{"formula": "Ag3MnCl7", "sg": "Cm", "xc": "HSE06 hybrid DFT", "calculated band-gap energy [eV]": 0.00}
{"formula": "rhombohedral ScY2", "sg": "R3m, no. 160", "xc": "r2SCAN meta-GGA", "volume [Å³/atom]": 30.5}